When Sr2Mn2OSe2F2 (I4/mmm) is calculated with r2SCAN+rVV10, the heat of formation is -2.63 eV per atom.

We ran r²SCAN on hcp elemental cadmium (-2.25% uniaxial strain along [11-20]) and found that its density of states within about 0.2 eV of the Fermi energy is 0.216 states/eV per atom, its free-carrier plasma energy averaged over all directions is 7.921 eV and its direction-averaged resistivity scaling figure of merit (ρ0λ) is 12.16 10⁻¹⁶ Ω m².

We ran HISS+SOC on ScPtIn (P-62m) and found that its density of states within about 0.2 eV of the Fermi energy is 0.464 states/eV per atom.

When V2Cu3 (I4/mmm, tetragonal) (on the lattice of V2Co3) is calculated with r²SCAN, the lowest Γ-point phonon frequency excluding acoustic modes (imaginary reported as negative) is 140.0 cm-1.

When CaScCu2Ga2 (P-3m1) is calculated with SevenNet-0 (machine-learned potential), the heat of formation is -0.45 eV per atom.

We ran rVV10 on VZrSnSe6 (R3) and found that its elastic stiffness c44 is 9.95 GPa and its Hill-averaged Poisson ratio is 0.295.

We ran r²SCAN on Sn3Pb3C4Ge2 (Cm, monoclinic) and found that its density of states within about 0.4 eV of the Fermi energy is 0.124 states/eV per atom, its maximum zone-centre vibrational frequency of the computational cell is 556.5 cm-1 and its alloy formation enthalpy from the Imm2 parent compounds Pb3C2Ge and Sn3C2Ge is 4.836 meV atom⁻¹.

We ran TM on MnFePdGa (F-43m, cubic) and found that its heat of formation is -0.24 eV per atom.

When Ca3CdO4 (Pmmm) (-0.5% biaxial strain in the (001) plane) is calculated with GGA-PBEsol, the lowest Γ-point phonon frequency excluding acoustic modes (imaginary reported as negative) is 106.2 cm-1, the mean high-frequency relative permittivity is 4.359 and the orientationally averaged refractive index in the long-wavelength limit is 2.088.

We ran GW (G0W0@PBE) on VNb (Fd-3m, cubic) and found that its density of states within about 0.2 eV of the Fermi energy is 1.683 states/eV per atom and its mean Fermi velocity ⟨vF⟩ is 3.939 10⁵ m/s.

When Fe5Al4Si (P4/mmm, tetragonal) (+3% biaxial strain in the (110) plane, other dimensions held) is calculated with PET-OMat-S (machine-learned potential), the lowest Γ-point phonon frequency excluding acoustic modes (imaginary reported as negative) is 85.35 cm-1.

When CsH2I (Pmmn, orthorhombic) is calculated with HSE06+D3 (remark: without LO-TO splitting), the highest phonon wavenumber at q = 0 (without LO–TO splitting) is 4342 cm-1.